First-principles data

DFT-PBEsol predicts that the Mg₂CdS₂Se (010) surface (Cmc2₁) (7.1-Å-thick slab) has an ionization energy of 6.26 eV. r2SCAN+rVV10 predicts that a sheet of HgVO3 (P-1) (1 layer) has an ionization energy of 8.05 eV.